Simulation summary

Compound; Symmetry; Method; Result
LiNiPt2O6; C2/m; r2SCAN meta-GGA; "calculated density 7.97 g/cm^3; energy relative to competing phases 70 meV/atom; E_coh per atom 4.43 eV per atom"
Ca2Bi2Se5; P-3m1; r2SCAN meta-GGA; "calculated density 5.76 g/cm^3; energy relative to competing phases 14 meV/atom; E_coh per atom 3.63 eV per atom"
zircon-type ScAsO4; I41/amd; r2SCAN+rVV10; "calculated density 4.45 g/cm^3; energy relative to competing phases -113 meV/atom; E_coh per atom 5.64 eV per atom"
Rb5DyO4; Pbca; r2SCAN meta-GGA; "calculated density 4.38 g/cm^3; energy relative to competing phases 7 meV/atom"